DFT results

Calculations on an N dangling bond (backed by two Si) near the interface of Si3N4 on the polar faces of GaN (3.3 Å into the amorphous Si3N4 from interface 2, the N face, (000-1), of GaN against Si3N4, total charge 0, reaction: N• + H2 → N-H + H) with HISS (remark: one path at one site in one model; the released atom ends up bonded, not free; not checked against measurements) yield an energy of the initial state relative to the neutral dangling bond alone and H2 in the gas of 0.28 eV and a reaction energy from separated reactants to separated products of 0.01 eV.
With PBEsol ΔSCF on r2SCAN+rVV10 geometries, we obtain for an F atom (bonded to H; accepting an H bond from O) of intact adsorbed HF on amorphous HfO2 surface at a coverage of 6.7 OH per nm² (areal coverage of 0.84 per square nanometer) (remark: not checked against measurements; one small patch, and a learned potential made the glass; partly dissociated, with a bond stretched by over 18%; at best metastable, as a reacted form is lower) a core-level F 1s binding-energy shift (relative to F bonded to H in gaseous HF) of -5.03 eV.
With r2SCAN+rVV10, we obtain for a surface Ru atom (bonded to 9 Ru, and to N and Si of the adsorbate; level with the adsorbate-free surface's top heavy atom) beside reacted SiH3(NEt2) (split into C4H10NSi (on Ru) and 3 × H (on Ru)) on clean Ru(0001) (areal coverage of 0.99 per square nanometer) (remark: other products may be lower) a shortest bond length Ru-Ru of 2.60 Å, a longest bond length Ru-Ru of 2.75 Å, a bond length Ru-N (to the adsorbate) of 2.22 Å and a bond length Ru-Si (to the adsorbate) of 2.67 Å.
With r2SCAN meta-GGA, we obtain for a Ga atom (bonded to 4 O; 2.90 Å from the defect) at an O vacancy (charge +2; the missing O was bonded to 1 In and 2 Ga; nearest metals Ga at 2.4 Å, In at 2.5 Å, Ga at 2.9 Å, Ga at 2.9 Å and Ga at 3.3 Å) in a-In–Ga–Zn–O with cation ratio In:Ga:Zn = 1:4:1 (remark: such values missed their lab check; a learned potential made the glass) a quadrupole coupling C_Q of ⁷¹Ga of -10.9 MHz and a field-gradient asymmetry η of 0.58.
With rev-vdW-DF2//r2SCAN+rVV10, we obtain for the reaction [C4H9S]* + MoCl5 → Cl* + [C4H9S]MoCl4 at a full inhibitor layer of butanethiol (bound by BuSH + OH* → C4H9S* + H2O; 5.6 per nm²) on Cu2O(100) with 5.6 bridging OH per nm² (a model of copper's native oxide) (1.43 nm² cell) (remark: not checked against measurements; a surface atom is drawn up, over an unknown barrier; other bonds change too) a reaction energy (from the separated reactants to the adsorbed products) of 1.33 eV and a reaction energy (from the separated reactants to the separated products) of 0.25 eV.
With r2SCAN ΔSCF on r2SCAN+rVV10 geometries, we obtain for a surface Al atom (bonded to 3 O, and to N of the adsorbate; 0.4 Å above the adsorbate-free surface's top heavy atom) beside intact adsorbed SiH2(NEt2)2 on bare α-Al2O3(0001) (coverage 0.73 per nm²) (remark: its lab check passed, but had no case like this; partly dissociated, with a bond stretched by over 18%) a core-level Al 2p3/2 binding-energy shift (relative to the substrate's own line) of -0.35 eV, an initial-state part of the Al 2p3/2 shift (relative to the substrate's own line) of -0.54 eV and a final-state (screening) part of the Al 2p3/2 shift (relative to the substrate's own line) of 0.19 eV.
With PBEsol on HSE06 geometries, we obtain for Al on Ga's site next to interstitial O in InGaZnO4 (P2/m) (Ga and Zn ordered in rows, charge +1, spin 1/2, about Cs symmetry, nucleus: O with 1 O at 1.31 Å, 1 Al at 1.95 Å and 1 In at 2.36 Å, part of the defect and with the most spin) (remark: the sign means little, as η is near 1) a quadrupole coupling eQVzz/h of ¹⁷O of -13.2 MHz.
With PBE0-D3(BJ)//ωB97X-D3(BJ), we obtain for the fragmentation of an isolated GaH(NH2)2 molecule into GaH(NH2)⁻ and NH2 upon electron attachment (remark: not checked against measurements) a thermochemical threshold energy at 0 K of 2.63 eV.